Computed values

crystal	system	method	remark	preferred charge state [e]
single Co impurity in organosilicate low-k glass (SiCOH) with one methyl group for each three Si	Fermi level at the middle of the band gap	DD-PBE0 on r²SCAN geometries	not checked against measurements; the glass is a bond-switching model; a higher charge may be more stable	1
amorphous SiOCN with 11% H and one added Ca atom	Fermi level at the middle of the band gap	r²SCAN+rVV10 on r²SCAN geometries	not checked against measurements; the glass is a bond-switching model; no lower charge was tried	0.00